Simulation summary

Calculations on the (100) surface of BaTi₂O₅ (Pnma) with r²SCAN yield an ionisation energy of 4.94 eV. Calculations on the (110) surface of Ca₂CdN₂ (I4/mmm) with r²SCAN yield an ionisation energy of 3.62 eV. With r²SCAN, we obtain for the (100) surface of Mg₂HfO₄ (C2/m) an ionisation energy of 6.58 eV. With r²SCAN, we obtain for the (112̄0) surface of NiSc₇Br₁₂ (R3̄) an ionisation energy of 3.96 eV.